Simulation summary

Crystal & Space group & Case & Theory & Shortest carbon-molybdenum distance [angstrom] & Shortest carbon-aluminum distance [angstrom] & Separation of the carbon atom from the closest ideal C-neighboring molybdenum lattice site [angstrom] \\
\hline
Mo3Al & Pm-3n & C in an interstitial position (C_i), most favorable position, C surrounded by 4 Mo and 2 Al atoms & r2SCAN & 1.88 & 2.27 & 1.52 \\